compound, symmetry, case, functional, remark, result
C1 Ti3 Zn1, #194, -, DFT (PBEsol), -, density of states within about 0.2 eV of the Fermi level 0.790 states/eV per atom; shear modulus (Hill average) 83.54 GPa; Young's modulus (Hill average) 207.0 GPa; elastic constant C11 276.8 GPa; elastic constant C12 64.34 GPa; elastic constant C13 84.29 GPa
As1 Ba1 Ca1 Li2 Sb1, #12, -, DFT (LDA), doubtful: it includes the strain energy of another functional's geometry, energy of mixing from Li2BaCaAs2 and Li2BaCaSb2 in the P-3m1 structure 12.94 meV/atom
Bi2 Cd1 Si1, #122, -2% [100] uniaxial strain, DFT (r2SCAN), -, lowest optical phonon at the zone centre (negative if imaginary) 15.84 cm⁻¹
GaAl5N5Sb, P3m1, -, HISS, -, computed band gap 0.00 eV
C1 N3 V4, #25, -, MACE-MPA-0 (machine-learned potential), without LO-TO splitting, highest zone-center phonon frequency 545 cm-1
MgAgSe2O6, C2/m, -, rMS-RPBEl, -, volume 15.9 Å³/atom
Cu2 In1 O2 Sc1 Te2, #99, -, MS0, -, volume 17.7 Å³/atom
C2 Rh1 Y1, #38, "under uniaxial strain of +2% in the [010] direction, other dimensions fixed", DFT (PBEsol), doubtful, mean Fermi velocity 3.528 10⁵ m/s
O5 Os2, #12, -, TM, -, formation energy -0.77 eV/atom
Ca2Mn4PbGe3, Amm2, -, PET-OMat-S (machine-learned potential), without LO-TO splitting, highest zone-center phonon frequency 269 cm-1
Ir5 Pt3, #123, external pressure of 5 GPa, DFT (PBEsol), -, lowest optical phonon at the zone centre (negative if imaginary) 53.56 cm⁻¹
Ge1 O4 Pb1, #113, using the SnGeO4 cell parameters, WC, doubtful: the gap is so narrow that the bands may be crossed or inverted, computed band gap 0.07 eV
Ca3 S2 Te1, #164, -, DFT (PBEsol), -, long-wavelength refractive index (mean over directions) 2.451
Br4 Cs2 In1 Na1, #10, using the Cs2NaInI4 cell parameters, DFT (r2SCAN), -, mean distance to the nearest neighbour 3.519 Å; mean distance from the Br site to its 6 nearest neighbours 3.640 Å
H1 Na1 Rb2 Te1, #123, -, DFT (r2SCAN), -, mean electron effective mass 0.43 m_e
Hf1 In1 Te2, #166, -, SevenNet-l3i5 (machine-learned potential), -, bulk modulus 18 GPa
PoTe3Se8, P2/m, -, r2SCAN+D3(BJ), -, formation energy -0.03 eV/atom
Tl2CdZnF6, P4/mmm, at 6 GPa, hybrid DFT (HSE06), -, computed smallest direct gap 5.169 eV
CdAl2Te4, I422, -, rev-vdW-DF2, -, volume 31.4 Å³/atom
S2 Se3 Sn3 Ti1, #156, -, r2SCAN+rVV10, -, volume 25.1 Å³/atom
Al4 N1 P3, #156, -, DFT (LDA), -, mean electron effective mass 0.20 m_e
Al2 Cu1 Ir1 W2, #22, -, SCAN+rVV10, -, formation energy -0.21 eV/atom
CrB-type ScGa, -, -, DFT (PBEsol), without LO-TO splitting, highest zone-center phonon frequency 244 cm-1
As1 Ga2 Ti6, #189, -, rSCAN, -, computed band gap 0.00 eV